Simulation summary

| Compound | Method | Remark | Nearest Cu neighbor distance in the transition-state geometry of the most favorable hop [angstrom] | Perpendicular height at the transition state for the most favourable hop, referenced to the clean surface's highest atom [angstrom] | net atomic charge from Bader analysis at the saddle of the easiest hop [e] | Hirshfeld spin moment (absolute value) of the diffusing adatom at the top of the lowest hopping barrier [Bohr magnetons] |
|---|---|---|---|---|---|---|
| lone Co adatom on the Sn-alloyed Cu(111) surface, with Sn in 25% of top-layer sites | r2SCAN+rVV10 | the added element's arrangement is assumed | 2.24 | 1.29 | 0.24 | 2.05 |